Calculations on a V_Al-N_i pair in Al2Lu [Fd-3m] with RPBE + defect scattering theory (remark: not checked against measurements) yield a residual resistivity in the dilute limit of 43.8 μΩ cm per at.%.
Calculations on the O-transfer step from adsorbed CH3NC(CH3)O to the Cu(111) surface, CH3NC(CH3)O* → CH3CNCH3* + O* with optB88-vdW//rev-vdW-DF2 (remark: the same calculation in rev-vdW-DF2 missed its lab check) yield an activation barrier from the adsorbed reactant of 1.84 eV.
With r2SCAN with HSE06 band edges, we obtain for vanadium at the Ti position in rhombohedral barium titanate [R3m] (remark: such peaks were too low in GaN; this method missed its lab check on levels) an emission peak if radiative (hole capture at charge 0) of 1.46 eV.
Calculations on the gas-phase protolysis Nb(N(CH3)2)5 + N2H4 → Nb(N(CH3)2)4(NH2NH) + HN(CH3)2 with ωB97M-V//ωB97X-D3(BJ) (remark: this method missed its lab check on transition metals' reaction enthalpies) yield a reaction enthalpy at 298 K of -20.2 kJ/mol, a Gibbs energy of reaction at 100 °C and 1 bar of -24.4 kJ/mol, a Gibbs energy of reaction at 200 °C and 1 bar of -25.2 kJ/mol, a Gibbs energy of reaction at 300 °C and 1 bar of -25.9 kJ/mol and a Gibbs energy of reaction at 400 °C and 1 bar of -26.6 kJ/mol.
With r2SCAN+rVV10, we obtain for a parallel bilayer of CaI2 with its upper layer shifted 7/12 of the cell's long diagonal from AbC CaB stacking (A/B/C lettering from the lowest plane up, upper case for anions, AbC AbC at a shift of 1/3) (remark: not checked against measurements) an energy relative to AbC AbC stacking of 11.76 meV per unit cell and an interlayer spacing between the facing atomic planes of 3.575 Å.
With LDA, we obtain for Co impurity at the fcc Rh Σ9 (221)[1-10] symmetric tilt GB (solute in place of Rh, solute density per area 1.15 nm⁻²) a magnetic moment of the Co solute of 1.34 μB.
With transition-state theory on r2SCAN+rVV10, we obtain for the reaction O-H* + SnH4 → O-SnH3* + H2 (first ligand exchange) on hydroxylated rutile SnO2(110) with 4.7 terminal and 4.7 bridging OH groups per nm² (surface cell area 1.29 nm²) (remark: this method missed its lab check on barriers; sensitive to the slab's thickness) a log10 of the rate of crossing the barrier in s⁻¹ (from the gas at 1 Torr, per free site, 100 °C) of -6.5, a log10 of the rate of crossing the barrier in s⁻¹ (from the gas at 1 Torr, per free site, 200 °C) of -4.7, a log10 of the rate of crossing the barrier in s⁻¹ (from the gas at 1 Torr, per free site, 300 °C) of -3.5, a log10 of the rate of crossing the barrier in s⁻¹ (from the gas at 1 Torr, per free site, 400 °C) of -2.6, a log10 of the rate constant of crossing the barrier in s⁻¹ (from the adsorbed state, 100 °C) of 0.2 and a log10 of the rate constant of crossing the barrier in s⁻¹ (from the adsorbed state, 200 °C) of 2.6.
Calculations on a freestanding [10-10]-oriented nanowire, 0.62 nm in diameter, of ditantalum nitride [P-3m1] (12-atom Ta8N4 repeat unit) with r2SCAN (remark: magnetic here, unlike the bulk, perhaps spuriously) yield a mean change in bond length on relaxing from the ideal cut of -4.1 % and a largest distance between nuclei across the wire of 4.8 Å.
Calculations on a single He atom inserted into amorphous TaN (mean over cells, most stable site half filled in equilibrium with ideal He gas) with RPBE on rescaled r2SCAN geometries (remark: not checked against measurements; a learned potential made the glass) yield a log10 of the gas pressure in bar (25 °C) of 21.5, a log10 of the gas pressure in bar (100 °C) of 18.4 and a log10 of the gas pressure in bar (400 °C) of 12.8.
With LAK on r2SCAN geometries, we obtain for an In atom (bonded to 5 O at 2.09 to 2.24 Å) in amorphous In-Zn oxide (In:Zn = 5:1) (defect-free, quenched sample 7) (remark: such values missed their lab check, which had only other elements; a learned potential made the glass) a quadrupole coupling C_Q of ¹¹⁵In of -153 MHz.
With r2SCAN, we obtain for B on Si's site next to Cl on C's site in 4H-SiC [P63mc] (4H polytype, charge 0, on the C site with 4 Si at 1.88 to 1.90 Å and the Si site with 4 C at 1.88 to 1.89 Å) (remark: such values missed their lab check; the frozen core may make Si's shifts 10 to 20% too large) an initial-state Si 2p binding-energy shift from the perfect crystal (one atom 2.8 Å from the defect's centre, the lower in value of 2 sorts there) of 0.92 eV, an initial-state Si 2p binding-energy shift from the perfect crystal (one atom 2.8 Å from the defect's centre, the higher in value of 2 sorts there) of 0.98 eV, an initial-state Si 2p binding-energy shift from the perfect crystal (mean over 2 atoms 3.1 Å from the defect's centre, the lower in value of 2 sorts there) of -0.08 eV, an initial-state Si 2p binding-energy shift from the perfect crystal (mean over 3 atoms 3.1 Å from the defect's centre, the higher in value of 2 sorts there) of 0.16 eV, an initial-state Si 2p binding-energy shift from the perfect crystal (one atom 3.2 Å from the defect's centre) of -0.70 eV and an initial-state Si 2p binding-energy shift from the perfect crystal (mean over 2 atoms 3.7 Å from the defect's centre, the lower in value of 2 sorts there) of -0.07 eV.
Calculations on the removal of one surface atom as NH3(g) on rearranged form of bare β-Si3N4(0001), after adsorbing 4.0 H per nm² (1.50 nm² cell) with RPBE//r2SCAN+rVV10 (remark: not checked against measurements; an upper bound) yield a removal energy (at the easiest site found, with any ligands taken from the surface) of 5.60 eV.
With r2SCAN + one-dimensional multiphonon theory with HSE06 coupling, we obtain for Pd_Ga in beta-gallium oxide (Ga site surrounded by 6 O atoms averaging 2.00 Å away, m_tot(q = +1) = 0 μB, m_tot(q = 0) = 1 μB) (remark: from an extrapolated curve; other routes probably dominate; depends on where the coupling is taken; such values missed their lab check badly, and real capture can be far faster) a direct multiphonon capture cross-section at 300 K (electron capture at charge +1) of 3.8e-15 cm².
With r2SCAN+rVV10, we obtain for AlN, layered hexagonal, buckling suppressed by constraint, cation-site dopants Li (16.7%) and Ta (16.7%) (relaxed lattice parameters and positions (zero stress), one Al32Li8Ta8N48 SQS, no configurational averaging) (remark: not checked against measurements) a lattice constant a of 3.361 Å and a lattice constant c of 4.258 Å.
With ωB97X-D3(BJ), we obtain for gaseous OsO3(OH)(SH) a dipole moment of 2.34 D.
Calculations on randomly placed F atoms on Ir sites in Ir [Fm-3m] (12.0 per 100 lattice sites) with PBEsol (remark: the lattice partly rebuilt itself on relaxing) yield a shortest distance from F to the nearest F of 2.13 Å, a shortest distance from F to the nearest Ir of 1.96 Å and a shortest distance from Ir to the nearest Ir of 2.38 Å.